With r²SCAN+DMFT at 600 K with a fixed double counting, paramagnetic, we obtain for HfZrTi₂Mn₈ (space group No. 160) (double counting: fixed, bands: r2scan, kelvin: 600) a paramagnet's gap by DMFT of 0.0 eV, a paramagnet's largest lasting local moment along one axis by DMFT of 1.00 μB and a largest instantaneous local moment along one axis by DMFT of 2.31 μB.
Calculations on YFeGeH (space group P4/nmm) (double counting: fixed, bands: pbesol, kelvin: 600) with PBEsol+DMFT at 600 K with a fixed double counting, paramagnetic yield a paramagnet's gap by DMFT of 0.0 eV, a mass enhancement by DMFT of 2.15, an electronic heat capacity coefficient γ by DMFT, per formula unit of 15.9 mJ/(mol K²), a paramagnet's largest lasting local moment along one axis by DMFT of 0.97 μB and a largest instantaneous local moment along one axis by DMFT of 1.96 μB.
With r²SCAN+DMFT at 600 K, paramagnetic, we obtain for Ba2MoTcO6 (space group I4/mmm) (double counting: following, bands: r2scan, kelvin: 600) a paramagnet's gap by DMFT of 0.0 eV, a lasting local moment by DMFT of 1.93 μB and an instantaneous local moment by DMFT of 2.42 μB.
Calculations on Re3Tc3MnB3 (space group P63mc) (double counting: fixed, kelvin: 600) with PBEsol+DMFT at 600 K with a fixed double counting, paramagnetic yield a paramagnet's gap by DMFT of 0.0 eV, a mass enhancement by DMFT of 1.70, an electronic heat capacity coefficient γ by DMFT, per formula unit of 27.4 mJ/(mol K²), a lasting local moment by DMFT of 1.40 μB and an instantaneous local moment by DMFT of 2.41 μB.
With r²SCAN+DMFT at 600 K with a fixed double counting, paramagnetic, we obtain for V₁₁Mn₈Al₅ (space group No. 123) a paramagnet's gap by DMFT of 0.0 eV, a largest instantaneous local moment along one axis by DMFT of 2.27 μB and a paramagnet's largest lasting local moment along one axis by DMFT of 1.12 μB.
With PBEsol+DMFT at 600 K with a fixed double counting, paramagnetic, we obtain for Co₄GeSi (space group No. 33) (double counting: fixed, bands: pbesol, kelvin: 600) a paramagnet's gap by DMFT of 0.0 eV, a mass enhancement by DMFT of 1.63, an electronic heat capacity coefficient γ by DMFT, per formula unit of 27.0 mJ/(mol K²), a paramagnet's largest lasting local moment along one axis by DMFT of 0.35 μB and a largest instantaneous local moment along one axis by DMFT of 1.43 μB.
Calculations on TiV₂C (space group No. 129) (double counting: fixed, bands: r2scan, kelvin: 600) with r²SCAN+DMFT at 600 K with a fixed double counting, paramagnetic yield a paramagnet's gap by DMFT of 0.0 eV, a mass enhancement by DMFT of 1.23, an electronic heat capacity coefficient γ by DMFT, per formula unit of 10.4 mJ/(mol K²), a paramagnet's largest lasting local moment along one axis by DMFT of 0.28 μB and a largest instantaneous local moment along one axis by DMFT of 1.86 μB.
With r²SCAN+DMFT at 600 K with a fixed double counting, paramagnetic, we obtain for CoPdBe (space group No. 107) (double counting: fixed, bands: r2scan, kelvin: 600) a paramagnet's gap by DMFT of 0.0 eV and a paramagnet's largest lasting local moment along one axis by DMFT of 0.80 μB.
With r²SCAN+DMFT at 600 K with a fixed double counting, paramagnetic, we obtain for K3Fe2Co4As6 (space group C2/m) (double counting: fixed, kelvin: 600) a paramagnet's gap by DMFT of 0.0 eV, a paramagnet's largest lasting local moment along one axis by DMFT of 0.64 μB and a largest instantaneous local moment along one axis by DMFT of 1.98 μB.
Calculations on ThFe₂GeC (space group No. 63) (double counting: fixed, bands: pbesol, kelvin: 600) with PBEsol+DMFT at 600 K with a fixed double counting, paramagnetic yield a paramagnet's gap by DMFT of 0.0 eV, a mass enhancement by DMFT of 2.00, an electronic heat capacity coefficient γ by DMFT, per formula unit of 27.9 mJ/(mol K²), a paramagnet's largest lasting local moment along one axis by DMFT of 0.80 μB and a largest instantaneous local moment along one axis by DMFT of 1.99 μB.
Calculations on K₉Ti₉SbTe₁₇ (space group No. 156) (j: 0.2, double counting: fixed, kelvin: 600) with PBEsol+DMFT at 600 K with J = 0.2 eV and a fixed double counting, paramagnetic yield a paramagnet's gap by DMFT of 0.0 eV, a mass enhancement by DMFT of 1.70, an electronic heat capacity coefficient γ by DMFT, per formula unit of 181.0 mJ/(mol K²), a paramagnet's largest lasting local moment along one axis by DMFT of 0.60 μB and a largest instantaneous local moment along one axis by DMFT of 1.53 μB.
Calculations on Ti₆FeC₇ (space group No. 148) (double counting: fixed, bands: pbesol, kelvin: 600) with PBEsol+DMFT at 600 K with a fixed double counting, paramagnetic yield a paramagnet's gap by DMFT of 0.0 eV, a mass enhancement by DMFT of 1.62, an electronic heat capacity coefficient γ by DMFT, per formula unit of 25.7 mJ/(mol K²), a paramagnet's largest lasting local moment along one axis by DMFT of 0.85 μB and a largest instantaneous local moment along one axis by DMFT of 1.88 μB.
With r²SCAN+DMFT at 600 K with a fixed double counting, paramagnetic, we obtain for KNiCoSe2 (space group I-4m2) (double counting: fixed, bands: r2scan, kelvin: 600) a paramagnet's gap by DMFT of 0.0 eV and a paramagnet's largest lasting local moment along one axis by DMFT of 1.20 μB.
With r²SCAN+DMFT at 600 K with a fixed double counting, paramagnetic, we obtain for W₃MnSi₈ (space group No. 123) (double counting: fixed, bands: r2scan, kelvin: 600) a paramagnet's gap by DMFT of 0.0 eV, a lasting local moment by DMFT of 0.56 μB and an instantaneous local moment by DMFT of 1.86 μB.
With r²SCAN+DMFT at 600 K with a fixed double counting, paramagnetic, we obtain for La13CoPdBi10Te3 (space group R3) (double counting: fixed, bands: r2scan, kelvin: 600) a paramagnet's gap by DMFT of 0.0 eV.
With PBEsol+DMFT at 600 K with a fixed double counting, paramagnetic, we obtain for Ti₃NbC₄ (space group No. 65) a paramagnet's gap by DMFT of 0.0 eV, a mass enhancement by DMFT of 1.07, an electronic heat capacity coefficient γ by DMFT, per formula unit of 4.8 mJ/(mol K²), a largest instantaneous local moment along one axis by DMFT of 1.64 μB and a paramagnet's largest lasting local moment along one axis by DMFT of 0.06 μB.